Zr12In3Ga (P4/mmm), neutral In vacancy (site 1 of 2), 32-atom cell, from the pure elements by PET-OMat-S (machine-learned potential) => E_f 3.29 eV
monoclinic ordered SnSe₀.₂₅Te₀.₇₅ (P2/c), neutral Te on the Se site, 32-atom supercell, elemental reference states by r2SCAN (remark: doubtful: the cells may differ in a second way, such as a distortion that only some of them made, so their differences needn't come from the stated change) => E_f 0.14 eV
rhombohedral ordered PbS₀.₅Te₀.₅ (R3̄m), neutral Pb on the Te site, 32-atom supercell, elemental reference states by MACE-MPA-0 (machine-learned potential) => E_f 1.91 eV
rhombohedral Ag₃SnSe₃ (R3̄), neutral Sn on the Ag site, 28-atom supercell, elemental reference states by SevenNet-0 (machine-learned potential) => E_f -0.33 eV
rhombohedral PdAu₂Zn₂ (R3̄m), neutral Au vacancy, 35-atom supercell, elemental reference states by SevenNet-l3i5 (machine-learned potential) => E_f 0.38 eV
trigonal HfTiSi (P31m), neutral Hf vacancy, 27-atom supercell, elemental reference states by r2SCAN+SOC (remark: doubtful: it includes the strain energy of another functional's geometry) => E_f 4.55 eV
orthorhombic PdAu₂Ag₅ (Pbam), neutral Pd on the Au site, 32-atom supercell, elemental reference states by PET-MAD-S 1.6 (machine-learned potential) => E_f 0.07 eV
tetragonal La₇Bi₂SbN₂ (I4/mmm), neutral La vacancy (site 3 of 3), 24-atom supercell, elemental reference states by HSE06 (remark: doubtful: it includes the strain energy of another functional's geometry) => E_f 1.38 eV
rhombohedral PtPdAgB (R3m), neutral B vacancy, 28-atom supercell, elemental reference states by r2SCAN => E_f 0.39 eV
orthorhombic ordered Hg₀.₅Zn₀.₅Se (Pmn2₁), neutral Se self-interstitial, 32-atom supercell, elemental reference states by PBEsol => E_f 1.54 eV
Sn2Ge3S2Se3 (Cm), neutral Se vacancy (site 2 of 3), 30-atom cell, from the pure elements by r2SCAN (remark: doubtful: it includes the strain energy of another functional's geometry) => E_f 2.20 eV
trigonal Mg₂HgZnS₄ (P3m1), neutral F interstitial defect, 32-atom supercell, elemental reference states by SevenNet-l3i5 (machine-learned potential) => E_f -2.81 eV
monoclinic Mn₆N (C2/m), neutral H interstitial defect, 28-atom cell, Mn-rich growth conditions by PBEsol (remark: doubtful: the cells may be in different spin or electronic states, so their differences needn't come from the stated change) => E_f 0.25 eV
HfZrTaSe6, neutral Ta-on-Hf antisite in a sheet, 36-atom cell, from the pure elements by PET-OMAD-S (machine-learned potential) => E_f 1.51 eV
cubic ScCuZnAl (F4̄3m), neutral Sc on the Zn site, 32-atom supercell, elemental reference states by LDA (remark: doubtful: it includes the strain energy of another functional's geometry) => E_f 1.11 eV
monoclinic Rb₂ThSnS₄ (P2/m), neutral Sn vacancy, 32-atom supercell, elemental reference states by MACE-MPA-0 (machine-learned potential) (remark: doubtful) => E_f 1.01 eV